Simulation summary

DFT-r2SCAN run on Au6CuAl2 (space group Fmmm) finished: ΔHf = -0.24 eV atom⁻¹
DFT-PBEsol run on Pt5Pd4 (space group Immm), (001) surface, 11.7 Å film finished: surface energy σ = 2.15 J m⁻²
optB88-vdW run on MnAlTe4 (space group P2/m, monoclinic), two-dimensional (2D) nanosheet, number of layers: 2 finished: spin polarization near the Fermi level = 10.88 %, largest atomic spin magnetic moment = 3.066 μ_B
DFT-r2SCAN run on In4AlAs3Sb2 (space group P1, triclinic), Pb_In center (site 2 of 4), substituted fraction x = 1/12 finished: cell parameter a = 4.374 Å, length of lattice vector b = 6.196 Å, unit cell dimension c = 11.76 Å, avg. dopant–NN distance (4 neighbors) = 2.888 Å, volume change per atom = 1.392 %
DFT-r2SCAN run on Pd2TlSe3 (space group P-3m1) finished: cell parameter a = 7.412 Å
DFT-PBEsol run on Sn2Si6C7Ge (space group Cm, monoclinic), neutral V_Sn center (site 2 of 2), 32-atom supercell finished: electronic density of states near the Fermi level (within about 0.4 eV) = 0.170 states/eV per atom
DFT-HSE06 run on Zr2S (space group P63/mmc), Mo substituting for Zr, 1 in 16 finished: electronic density of states near the Fermi level (within about 0.4 eV) = 0.453 states/eV per atom
rVV10 run on LiCN4H2O (space group P-1), sheet, 2 layers finished: ionization potential (IP) = 5.92 eV
r²SCAN+SOC run on SrY4Rh5 (space group P4/mmm, tetragonal), (110) slab, 9.6 Å slab (remark: doubtful: it includes the strain energy of another functional's geometry) finished: surface energy σ = 1.26 J m⁻²
DFT-PBEsol run on TaNi2Al2Ge (space group I4/mmm, tetragonal) finished: vt (polycrystal) = 2.749 km s⁻¹, Debye temperature derived from elastic moduli = 387.9 K
DFT-r2SCAN run on TaSi2 (space group P3112), Sc substituting for Ta, 1 in 9 finished: cell parameter a = 4.790 Å, unit cell dimension c = 6.595 Å, avg. dopant–NN distance (10 neighbors) = 2.722 Å, volume change per atom = 1.047 %
r²SCAN+D3(BJ) run on BaP2O4H4 (space group Ccce, orthorhombic), neutral H_i center, 44-atom supercell finished: maximum atomic displacement in the host lattice = 1.197 Å
rev-vdW-DF2 run on NaPdTl2F6 (space group I4/mmm, tetragonal), neutral Pd_i center, 30-atom supercell finished: electronic density of states near the Fermi level (within about 0.4 eV) = 0.311 states/eV per atom
DFT-r2SCAN run on Ag4Cu (space group Cmcm, orthorhombic), (001) slab, 8.0 Å slab finished: nearest-neighbor distance averaged over all atoms = 2.709 Å, vertical distance between the film's topmost and bottommost nuclei = 6.144 Å, shortest interatomic distance d_min = 2.506 Å
DFT-PBEsol run on TaRu5Si4 (space group P4/mmm, tetragonal), (101) slab, 8.6 Å slab (remark: doubtful) finished: electronic density of states near the Fermi level (within about 0.2 eV) = 0.509 states/eV per atom
DFT-PBEsol run on Cs2TeI4 (space group I4/mmm, tetragonal), neutral V_I center, 28-atom supercell finished: M_tot per cell = 1 μ_B, largest atomic spin magnetic moment = 0.412 μ_B
PBEsol+SOC run on L21 ErAu2In finished: electronic density of states near the Fermi level (within about 0.2 eV) = 1.980 states/eV per atom, largest atomic spin magnetic moment = 2.361 μ_B, largest orbital moment magnitude on any atom = 3.386 μ_B
DFT-r2SCAN run on MnPd5Si (space group P4/mmm, tetragonal), neutral V_Pd center (11-fold site), 28-atom supercell (remark: doubtful: a label or description may not fit the structure that was computed) finished: avg. 1NN radial relaxation around the defect (+ outward, − inward) = -0.004 Å
DFT-HSE06 run on In5AsSb4 (space group I-4, tetragonal), (100) slab, 20.3 Å slab finished: calculated lowest direct bandgap = 0.912 eV
DFT-HSE06 run on In4HgTe3 (space group P2/c, monoclinic) finished: calculated bandgap = 0.00 eV
HSE12s run on TiS2I2 (space group C2/m), sheet, 2 layers finished: ionization potential (IP) = 6.42 eV
r²SCAN+SOC run on TaWCN (space group P-6m2), (11-20) surface, 5.8 Å film (remark: doubtful: it includes the strain energy of another functional's geometry) finished: surface energy σ = 3.32 J m⁻²
SOGGA run on HfTaNiSi2 (space group C2/m, monoclinic), (010) slab, 7.6 Å slab finished: electron work function = 4.42 eV
HISS+SOC run on LaInO3 (space group P21/m, monoclinic), (010) slab, 6.1 Å slab finished: calculated bandgap = 4.64 eV